## 4H-SiC (#186), H interstitial defect complexed with vanadium substituting for Si, 4H polytype, charge -1, spin 1/2, on the hexagonal site of Si, about Cs symmetry, nucleus: C with 3 Si at 1.84 to 1.87 Å and 1 V at 2.00 Å, 2.0 Å from the atom with the most spin, mean of 2 alike
HSE06 results
remark: a mean over unlike nuclei or directions
isotropic ¹³C hyperfine coupling constant: -17.3 MHz
axial component b of the carbon-13 hyperfine tensor (A∥ = a + 2b): 1.27 MHz
Voronoi spin population of the atom: -0.016 electrons
atomic s spin population ρ_s (PAW sphere): -0.003 electrons
net p-electron spin within the atom's projector augmented-wave sphere: -0.018 electrons